DFT results

PtTl in P63/mmc
functional: RPBE
remark: on (10−10)
double layer's capacitance in RPBE: 16.2 μF/cm²
potential of zero charge in RPBE: -0.59 V

ErMn6Sn6 in P6/mmm
functional: RPBE
remark: on (0001)
double layer's capacitance in RPBE: 16.6 μF/cm²
potential of zero charge in RPBE: -0.30 V

Pt6Si5 in P21/m
functional: RPBE
remark: on (100)
double layer's capacitance in RPBE: 14.7 μF/cm²
potential of zero charge in RPBE: -0.18 V

CuGePTe in R3m
functional: RPBE
remark: on (01−12)
double layer's capacitance in RPBE: 13.4 μF/cm²
potential of zero charge in RPBE: 0.27 V

Ni<sub>4</sub>B<sub>3</sub> in C2/c
functional: RPBE
remark: on (11−2)
double layer's capacitance in RPBE: 16.8 μF/cm²
potential of zero charge in RPBE: 0.09 V

Sn<sub>3</sub>Se<sub>4</sub> in R-3m
functional: RPBE
remark: on (0001)
double layer's capacitance in RPBE: 13.1 μF/cm²
potential of zero charge in RPBE: 0.25 V

CuIn in Pnma
functional: RPBE
remark: on (210)
double layer's capacitance in RPBE: 17.6 μF/cm²
potential of zero charge in RPBE: -0.82 V

Ru<sub>5</sub>Rh<sub>7</sub> in Cmmm
functional: RPBE
remark: on (201)
double layer's capacitance in RPBE: 17.0 μF/cm²
potential of zero charge in RPBE: 0.15 V

PdSnSe2 in Pmn21
functional: RPBE
remark: on (101)
double layer's capacitance in RPBE: 13.8 μF/cm²
potential of zero charge in RPBE: 0.07 V

Pd<sub>5</sub>S<sub>2</sub> in C2/c
functional: RPBE
remark: on (100)
double layer's capacitance in RPBE: 13.2 μF/cm²
potential of zero charge in RPBE: 0.37 V

Pd2B in Pnnm
functional: RPBE
remark: on (110)
double layer's capacitance in RPBE: 18.4 μF/cm²
potential of zero charge in RPBE: -0.44 V

In<sub>2</sub>SbTe<sub>3</sub> in Immm
functional: RPBE
remark: on (105)
double layer's capacitance in RPBE: 15.1 μF/cm²
potential of zero charge in RPBE: -0.47 V